RuFeAl2 (Fm-3m), Si substituting for Al, 1 in 16 / MS-B86bl (remark: doubtful: the cells may differ in a second way, such as a distortion that only some of them made, so their differences needn't come from the stated change) / DOS near E_F (about ±0.4 eV): 0.385 states/eV per atom / spin polarisation of the electronic states near the Fermi level: -23.83 % / total spin magnetic moment of the cell: 7.99 μ_B / maximum site-projected spin moment: 1.967 μ_B
Ni3Co2Fe3 (P4mm) / PBEsol / cell volume per atom: 11 Å³/atom